Simulation summary

H_i in amorphous Ga₂O₃, averaged over sites
functional: DD-PBE0
remark: a learned potential made the glass; not checked against measurements; some of its traps are shallow in r2SCAN, and may ionise in a larger cell
energy as a hydroxyl beside two trapped electrons less that as a hydride (charge -1): -0.11 eV

a-Ga-Zn-O (Ga:Zn = 1:2) containing an H_i defect, averaged over sites
functional: r2SCAN meta-GGA
remark: a learned potential made the glass; not checked against measurements; some of its traps are shallow in r2SCAN, and may ionise in a larger cell
energy as a hydroxyl beside two trapped electrons less that as a hydride (charge -1): -0.08 eV